Calculations on TlV5S8 [Cm] with r2SCAN yield a net moment of 0.1 μB per atom.
With HSE06, we obtain for LiNi2AlO6 [C2/m] a computed least direct gap of 2.93 eV.
With r2SCAN+U, we obtain for NaFe(AsO4)F [C2/c] an energy of formation of -2.0 eV per atom.
With HSE06, we obtain for Ca2LaSbO6 [P2_1/c] a computed least direct gap of 5.77 eV.
Calculations on La3Mn3Fe2O12 [P1] with r2SCAN yield a density of 6.38 g/cm³, an energy above competing phases of 51 meV/atom and a cohesive energy of 5.87 eV/atom.
With r2SCAN, we obtain for BaSrB2O5 [P-1] a computed band gap of 4.5 eV.
Calculations on NaNb(BO3)2 [P-31c] with r2SCAN yield a density of 3.49 g/cm³, an energy above competing phases of 36 meV/atom and a cohesive energy of 6.33 eV/atom.
With r2SCAN, we obtain for Gd4Pt3Bi4 [P-43m] an energy of formation of -1.1 eV per atom.